When an Al atom (bonded to 3 C, and to O of the surface) of intact adsorbed AlEt3 on CH₃-functionalized a-SiO₂ with 4.1 Si-CH₃ sites per nm² (adsorbed at a surface density of 0.69 × 10¹⁴ per cm²) is calculated with PBEsol ΔSCF on r2SCAN+rVV10 geometries (remark: not checked against measurements; one small patch, and a learned potential made the glass; at best metastable, as a reacted form is lower), the Al 2p3/2 binding energy shift with respect to Al bound to 3 C in gas-phase triethylaluminum is -1.98 eV.
When bis(ethylcyclopentadienyl)ruthenium adsorbed on a full inhibitor layer of butylphosphonic acid (bound by BuPO3H2 + OH* → PC4H10O3* + H2O; 5.4 per nm²) on amorphous Al2O3 with 7.2 OH per nm² (1.11 nm² cell) is calculated with r2SCAN+rVV10 (remark: not checked against measurements; one patch of a glass that a learned potential made; the reference layer relaxed to a lower form; the slab has a lower form), the adsorption energy of the intact molecule, negative when bound is -0.73 eV.
When a free-standing (112) slab of tetragonal (P42/nmc) HfO₂ with 8 cation layers (-3% biaxially strained bare slab, indexed to a 3.6 × 3.6 × 5.2 Å cell) is calculated with r2SCAN+rVV10 (remark: not checked against measurements; it may have no barrier to the lower form; only metastable; the k-mesh can miss a band edge), the mean ionization potential (IP) of the top and bottom surfaces is 5.98 eV, the electron affinity averaged over both surfaces is 2.36 eV and the calculated VBM–CBM gap (counting any surface states) is 3.62 eV.
We ran HSE06 on the Σ3 [11̄0] (221̄)/(001) asymmetrical tilt grain boundary in diamond-structure silicon (remark: from thin grains and few k-points, so it can be tenths of an eV off; the two grains' band edges are offset, which narrows the gap) and found that its calculated band gap Eg is 0.77 eV, its topmost occupied level with respect to the bulk VBM is 0.24 eV and its lowest unoccupied level with respect to the bulk conduction band bottom is -0.09 eV.
We ran PBE0-D3(BJ)//ωB97X-D3(BJ) on the gas-phase dissociative electron attachment e⁻ + SiH3Et → SiH2Et⁻ + H (remark: not checked against measurements) and found that its thermodynamic threshold energy at 0 K is 2.63 eV.
When Te-doped GaN (P63mc, 2.08% of N sites substituted, 9.2×10²⁰ cm⁻³) (neutral dopants in a periodic supercell, undoped r2SCAN lattice parameters, without SOC) is calculated with LAK on r2SCAN geometries (remark: not checked against measurements), the number of conduction electrons per impurity atom is 1.
When an adlayer of CH3O on Ir(211) (1.09 nm² cell) is calculated with RPBE//rev-vdW-DF2, the ΔEf per adsorbate at θ = 0.9 nm⁻² (ref. CH₄(g), H₂O(g), H₂(g)) is 0.98 eV, the ΔEf per adsorbate at θ = 1.8 nm⁻² (ref. CH₄(g), H₂O(g), H₂(g)) is 1.01 eV, the ΔEf per adsorbate at θ = 3.7 nm⁻² (ref. CH₄(g), H₂O(g), H₂(g)) is 1.19 eV, the ΔEf per adsorbate at θ = 5.5 nm⁻² (ref. CH₄(g), H₂O(g), H₂(g)) is 1.48 eV, the ΔEf per adsorbate at θ = 7.3 nm⁻² (ref. CH₄(g), H₂O(g), H₂(g)) is 1.69 eV and the ΔEf per adsorbate at θ = 8.2 nm⁻² (ref. CH₄(g), H₂O(g), H₂(g)) is 1.77 eV.
We ran HSE06 on r2SCAN geometries on a Ga atom (bonded to 4 O; 3.72 Å from the defect) at an O vacancy holding two H (charge 0; as two H on metals; the missing O was bonded to 1 In, 1 Ga and 2 Zn; nearest metals Ga at 1.9 Å, Zn at 2.1 Å, Zn at 3.1 Å, In at 3.3 Å and In at 3.4 Å) in non-crystalline InGaZnO₄ formed by cooling at 270 kelvin per picosecond (remark: such values missed their lab check; a learned potential made the glass; includes a lasting rearrangement of the glass) and found that its C_Q (e²qQ/h) of ⁷¹Ga is 23.0 MHz.